Simulation summary

When the reaction [C6H5N]H* + AlEt3 → [C6H5N]AlEt2* + C2H6 (AlEt3 = triethylaluminium) at a full inhibitor layer of aniline (bound by aniline → C6H6N* + ½ H2; 2.7 per nm²) on clean (110) surface of tungsten (10 Pa gas pressure, 1.48 nm² cell) is calculated with transition-state theory on r2SCAN+rVV10 (remark: not checked against measurements; with estimated vibrations), the decadic logarithm of the rate constant for release of the gaseous product from the surface in s⁻¹ at 250 °C is 11.7 and the log10 of the reaction probability per surface collision at 250 °C is -4.0.